Crystal & Space group & Case & Functional & Result \\
\hline
Au3Ni4In2 & C2/m & +2% biaxial strain in the (001) plane & r²SCAN & cell parameter a 8.187 Å; lattice parameter b 4.185 Å; c 8.064 Å; mass per unit volume 12.89 g cm⁻³; nearest-neighbor distance averaged over all atoms 2.632 Å; shortest In–neighbor distance in the first coordination shell 2.596 Å \\
FeTi₂Ga₂ & No. 127 & -3% biaxial strain in the (001) plane & PBEsol & cell parameter a 6.163 Å; c 3.720 Å; mass per unit volume 6.841 g cm⁻³; nearest-neighbor distance averaged over all atoms 2.434 Å; shortest Ga–neighbor distance in the first coordination shell 2.388 Å; distance from gallium to the furthest atom in its first coordination sphere 2.664 Å \\
CrPt₅ & No. 123 & -0.5% biaxial strain in the (001) plane & PBEsol & cell parameter a 2.693 Å; c 11.83 Å; mass per unit volume 19.88 g cm⁻³; nearest-neighbor distance averaged over all atoms 2.647 Å; shortest Pt–neighbor distance in the first coordination shell 2.601 Å; distance from platinum to the furthest atom in its first coordination sphere 2.835 Å \\
Sc₄AsS₄ & No. 12 & +3% uniaxial strain along [100] & r²SCAN & cell parameter a 12.81 Å; lattice parameter b 3.701 Å; c 9.201 Å; mass per unit volume 3.402 g cm⁻³; nearest-neighbor distance averaged over all atoms 2.587 Å; shortest Sc–neighbor distance in the first coordination shell 2.536 Å \\